Simulation summary

According to r²SCAN, Sr2AgSbO6 (P21/c) (evaluated at temperature T = 600 K) has a phonon frequency below which 50% of the heat is carried for a grain size of 100 nm of 65 cm^-1 and a phonon frequency below which 90% of the heat is carried for a grain size of 100 nm of 246 cm^-1.

According to r²SCAN+rVV10, K2CaZrSe4 (P2/m) (evaluated at temperature T = 600 K) has a phonon frequency below which 50% of the heat is carried for a grain size of 100 nm of 65 cm^-1 and a phonon frequency below which 90% of the heat is carried for a grain size of 100 nm of 136 cm^-1.